formula & symmetry & case & method & remark & result \\
\hline
Ti6W3Co2Ni & Cmmm & - & GGA-PBEsol & - & average DOS within approximately ±0.4 eV of the Fermi level 0.890 states/eV per atom; shear modulus (VRH average) 65.47 GPa; aggregate Young's modulus Y (VRH) 176.5 GPa; Γ-point frequency of the computational cell's topmost phonon branch 312.1 cm⁻¹; enthalpy of mixing ΔH_mix from the P4/mmm end members Ti2WCo and Ti2WNi 0.065 meV atom⁻¹; polycrystalline Poisson's ratio ν (Hill average) 0.348 \\
tetragonal Rh3RuHf4 & I4/mmm, tetragonal & Ta dopant on a Hf site, 1 out of 16 & r²SCAN+SOC & - & average DOS within approximately ±0.4 eV of the Fermi level 0.754 states/eV per atom \\
tetragonal AlMo2W & P42/mmc, tetragonal & neutral O interstitial, 32-atom simulation cell & r²SCAN & - & average DOS within approximately ±0.4 eV of the Fermi level 0.437 states/eV per atom \\
tetragonal Co8Rh & I4/mmm, tetragonal & neutral Rh-on-Co antisite (next to 11 Co and 1 Rh), 27-atom simulation cell & HISS & doubtful: the cells may be in different spin or electronic states, so their differences needn't come from the stated change & average DOS within approximately ±0.4 eV of the Fermi level 0.227 states/eV per atom; spin polarization near the Fermi level 1.22 %; net spin magnetic moment per cell 48.05 Bohr magnetons; maximum local spin moment 2.225 Bohr magnetons \\
orthorhombic Sc4As3Te & Cmmm, orthorhombic & - & GGA-PBEsol & - & average DOS within approximately ±0.4 eV of the Fermi level 0.295 states/eV per atom \\
hexagonal Ga4Pt6La & P-6m2, hexagonal & - & r²SCAN+SOC & - & average DOS within approximately ±0.4 eV of the Fermi level 0.393 states/eV per atom \\
CdSb2 & P-3m1 & - & LDA & - & average DOS within approximately ±0.4 eV of the Fermi level 0.434 states/eV per atom \\
tetragonal Pt2WTiSi4 & P4/mmm, tetragonal & Nb dopant on a Ti site, 1 out of 4 & r²SCAN+D3(BJ) & - & average DOS within approximately ±0.4 eV of the Fermi level 0.441 states/eV per atom \\
monoclinic Al4Mo & Cm, monoclinic & Bi dopant on an Al site (site 1 of 7), 2.08% Bi-doped & BLYP & - & average DOS within approximately ±0.4 eV of the Fermi level 0.293 states/eV per atom \\
GaCr2C MAX phase & - & Sc dopant on a Cr site, 1 out of 16 & GGA-PBEsol & doubtful & average DOS within approximately ±0.4 eV of the Fermi level 0.823 states/eV per atom; spin polarization near the Fermi level 8.86 %; net spin magnetic moment per cell 4.278 Bohr magnetons; maximum local spin moment 0.635 Bohr magnetons \\
rhombohedral AlAg6 & R-3, rhombohedral & neutral Ag-site vacancy, 28-atom simulation cell & r²SCAN & - & average DOS within approximately ±0.4 eV of the Fermi level 0.277 states/eV per atom \\
ScHf2Al9 & P4/mmm & Pb substituting for Al (site 4 of 4), 1 in 36 & GGA-PBEsol & - & average DOS within approximately ±0.4 eV of the Fermi level 0.389 states/eV per atom \\
TiAuAl & I4mm & Si substituting for Al, 1 in 9 & HSE & - & average DOS within approximately ±0.4 eV of the Fermi level 0.358 states/eV per atom \\
Mg5Ga2 & C2/c & - & GGA-PBEsol & - & average DOS within approximately ±0.4 eV of the Fermi level 0.335 states/eV per atom \\
hexagonal W3NbCN3 & P-6m2, hexagonal & Sb dopant on a W site, 1 out of 9 & LDA & - & average DOS within approximately ±0.4 eV of the Fermi level 0.356 states/eV per atom \\
monoclinic Cu3SbTe2Se2 & C2, monoclinic & - & r²SCAN & - & average DOS within approximately ±0.4 eV of the Fermi level 0.361 states/eV per atom \\